Computed values

Within PW6B95-D3(BJ)//ωB97X-D3(BJ), the reactant complex of the gas-phase abstraction Ru(CH2CHCHCH2)(PhEt) + Cl → Ru(cyclo[C(CHCH3)CHCHCHCHCH])(CH2CHCHCH2) + HCl (doublet; PhEt: ethylbenzene) (remark: not checked against measurements) is found to have an enthalpy at 298 K relative to the separated reactants of -170.6 kJ/mol.
Within PBE0-D3(BJ)//ωB97X-D3(BJ), the reactant complex of the gas-phase abstraction Ru(C2H5)Cp(CO)2 + H → Ru(CH3CH)Cp(CO)2 + H2 (multiplicity = 2) (remark: not checked against measurements) is found to have an enthalpy at 298 K relative to the separated reactants of -1.1 kJ/mol.
Within PW6B95-D3(BJ)//ωB97X-D3(BJ), the complex formed between MoOF4 and CH3 prior to the gas-phase abstraction yielding MoOF3 and CH3F (multiplicity = 2) (remark: not checked against measurements) is found to have an enthalpy at 298 K relative to the separated reactants of -23.1 kJ/mol.
the reactant adduct in the vapor-phase protolysis step ZnCl2 + N2H4 → Zn(NH2NH)Cl + HCl (multiplicity: singlet) was studied in r²SCAN-D4//ωB97X-D3(BJ) (remark: not checked against measurements), where its enthalpy at 298 K relative to the separated reactants equals -103.6 kJ/mol.